Calculated properties

| Compound | Symmetry | System | Method | Result |
|---|---|---|---|---|
| Al3Ni2Ru3Ti2 (100) surface | C2/m | thickness t = 11.9 Å | r2SCAN+rVV10 | work function 3.81 eV |
| Al2Mg2Se3Te2 | P-3m1 | - | HISS | electron effective mass 0.31 m_e |
| Hf4C3 | R-3m | (11-20) surface, 8.2 Å film | MS-B86bl | density of states within about 0.2 eV of the Fermi level 0.457 states/eV per atom |
| MgZr6Bi2 | P-62m | - | MGGAC | density of states within about 0.2 eV of the Fermi level 0.568 states/eV per atom |